Calculated properties

Compound	Space group	Theory	Transverse wave speed c_T in a polycrystalline solid [km s⁻¹]	Debye temperature derived from elastic moduli [K]
Fr3CsBr4Cl4	Amm2	PET-MAD-S 1.6 (machine-learned potential)	1.388	133.6
Mg2SiGeO6	C2/m	rigid-ion Morse (force field)	4.000	641.8
Ag6N2O6SeS	R3	MACE-MPA-0 (machine-learned potential)	1.380	185.4
CsRb2KH4 (cesium rubidium potassium hydride)	P4/mmm	HSE06	1.822	197.4